DFT results

[DFT-LDA] tetragonal ZrO2, under uniaxial strain of +1% in the [100] direction: theoretical Eg (direct) = 4.008 eV; vs measured: ZrO2 (tetragonal, P42/nmc): smallest direct gap = 5.87 eV (film, nanostructure, 5 nm layers in Al2O3 nanolaminate, Al2O3 absorption subtracted, optical transmission and reflection)
[PBEsol0] Cs2MoOF5 (I4mm), -3.6% biaxial strain in the (001) plane, other dimensions held (remark: without LO-TO splitting): highest optical phonon frequency at Γ = 998 cm⁻¹
[DD-r2SCANH] tetragonal Ga5P4As (I-4m2): theoretical band gap = 2.25 eV; vs measured: GaP0.8As0.2 (alloy, F-43m): band gap = 2.06 eV (polycrystal, indirect, photovoltaic and luminescence)
[DFT (r2SCAN)] rhombohedral MgCd4S2Se3 (R3m): static εr = 9.0
[DFT-LDA] orthorhombic ZrSi2C3 (Imm2): electron band mass = 0.33 m0
[vdW-DF3-opt1] Hf4SnPN2 (P-6m2): mean density of states in a window of roughly ±0.2 eV centred on EF = 0.285 states/eV per atom
[DFT (PBEsol)] orthorhombic Ga3PSb2 (Pmm2) (remark: without LO-TO splitting): highest optical phonon frequency at Γ = 337 cm⁻¹
[DFT (r2SCAN)] tetragonal Ti2Rh (I4/mmm), (100) in-plane biaxial strain of +0.5% (remark: without LO-TO splitting): highest optical phonon frequency at Γ = 348 cm⁻¹